DFT (LDA) predicts that the Fe-Pt-Pd compound Fe₉PtPd₂ (space group Cmmm) (under +3.6% shear between [100] and [010]) has a magnetization M of 1.89 μ_B/atom.
DFT (r2SCAN) predicts that As₂MnO₁₀V₂ (space group Fdd2) has a magnetization M of 0.47 μ_B/atom.
PBE+D3(BJ) predicts that As₂Cl₂SbV (space group P3m1) has a magnetization M of 0.12 μ_B/atom.
vdW-DF-cx predicts that the cesium nickel chloride CsNiCl₃ (space group P6₃/mmc) (uniaxial ε_[0001] = +2.4%, ε_⊥ = 0) has a magnetization M of 0.40 μ_B/atom.